First-principles data

Formula & System & Method & Antimony–silicon distance [Å] & Sb–Cl distance (center to ligand) [Å] & θ(Cl–Sb–Cl) [deg] & θ$_{min}$(Cl–Sb–Si) [deg] & Largest ∠Cl–Sb–Si [deg] \\
\hline
gaseous Sb(SiMe3)Cl2 & name: dichloro(trimethylsilyl)antimony & ωB97X-D3(BJ) & 2.559 & 2.352 & 99 & 91 & 92 \\